Simulation summary

Sn₂CrTe₆ (C2/m, no. 12) / r2SCAN+rVV10 / ΔH_f: -0.21 eV atom⁻¹
NpP₂ (P4/nmm, no. 129) / r2SCAN / near-Fermi-level density of states (DOS, window half-width ≈ 0.2 eV): 0.656 states/eV per atom / spin polarization around the Fermi energy: 57.74 % / largest local spin magnetic moment μ_spin: 3.057 Bohr magnetons